* BaCa7Pb16 (space group Pm): HISS (remark: doubtful: the cell and its end members may not have kept one structure) energy of mixing from BaPb2 and CaPb2 in the Pnma structure 14.37 meV/atom
* ordered Ba₀.₅Ca₀.₅Pb₂ (space group Pnma): HISS (remark: doubtful: the cell and its end members may not have kept one structure) energy of mixing from BaPb2 and CaPb2 in the Pnma structure 32.46 meV/atom